DFT results

| Compound | Space group | System | Functional | Remark | Shear strain (engineering) at peak stress [%] |
|---|---|---|---|---|---|
| Au | Fm-3m, cubic | pure shear stress on the (111) plane in the [-1-12] direction | r2SCAN meta-GGA | not checked against measurements; in r2SCAN an instability sets in before the peak | 15.7 |
| CoSi2 | Fm-3m | fluorite-type structure, in shear on (111) along [-1-12], other stresses relaxed | RPBE | not checked against measurements; in r2SCAN an instability sets in before the peak | 38.5 |
| Ge | Fd-3m, cubic | pure shear stress on the (111) plane in the [11-2] direction | DFT (PBEsol) | not checked against measurements | 24.5 |